{"compound": "monoclinic RbAgHfTe₃(010)", "space_group": "P2₁/m", "system": "4.2 Å thick film", "method": "PBEsol", "theoretical band gap [eV]": 1.4}
{"compound": "InGaNAs", "space_group": "P3m1", "system": "(11-20) surface, 3.7 Å film", "method": "r2SCAN", "theoretical band gap [eV]": 2.1}
{"compound": "monoclinic ordered In₀.₄Ga₀.₆P(010)", "space_group": "Cm", "system": "8.0 Å thick film", "method": "HSE06@PBE", "theoretical band gap [eV]": 2.0, "lab value": "In0.4Ga0.6P (alloy, F-43m): band gap 1.85 eV (approximate, 30-35 nm film made by In ion implantation into GaP(111) and annealing)"}
{"compound": "half-Heusler ScAuSn(110)", "space_group": "F-43m", "system": "6.8 Å thick film", "method": "HSE06", "theoretical band gap [eV]": 0.0}